{"formula": "CuP2PtSr2", "sg": "P-6m2", "xc": "r²SCAN", "wavelength of the reflectance dip [nm]": 460, "dip reflectance [%]": 29}
{"formula": "PtCu5Zn6", "sg": "Cmmm", "xc": "r²SCAN", "wavelength of the reflectance dip [nm]": 480, "dip reflectance [%]": 43}
{"formula": "AuCo2Ta2", "sg": "P4/mbm", "xc": "r²SCAN", "wavelength of the reflectance dip [nm]": 740, "dip reflectance [%]": 48}
{"formula": "Sb4SnSr2", "sg": "P-4m2", "xc": "r²SCAN+rVV10", "wavelength of the reflectance dip [nm]": 540, "dip reflectance [%]": 31}
{"formula": "Ta6NbMo5", "sg": "Cmmm", "xc": "r²SCAN", "wavelength of the reflectance dip [nm]": 510, "dip reflectance [%]": 49}
{"formula": "CsCl-type NpTe", "xc": "r²SCAN+rVV10", "wavelength of the reflectance dip [nm]": 650, "dip reflectance [%]": 31}
{"formula": "AsPt3Sr", "sg": "I4mm", "xc": "r²SCAN", "wavelength of the reflectance dip [nm]": 540, "dip reflectance [%]": 46}
{"formula": "Sc4SiCBi", "sg": "Cmcm", "xc": "r²SCAN", "wavelength of the reflectance dip [nm]": 480, "dip reflectance [%]": 40}
{"formula": "Co2Ga2Sn", "sg": "P-3m1", "xc": "r²SCAN", "wavelength of the reflectance dip [nm]": 410, "dip reflectance [%]": 39}
{"formula": "Ba3In", "sg": "P63/mmc", "xc": "r²SCAN", "wavelength of the reflectance dip [nm]": 480, "dip reflectance [%]": 42}
{"formula": "Ir5Mo3", "sg": "Amm2", "xc": "r²SCAN", "wavelength of the reflectance dip [nm]": 550, "dip reflectance [%]": 60}
{"formula": "ordered Hf1.5Zr0.5Co", "sg": "Pmc21", "xc": "r²SCAN", "wavelength of the reflectance dip [nm]": 570, "dip reflectance [%]": 50}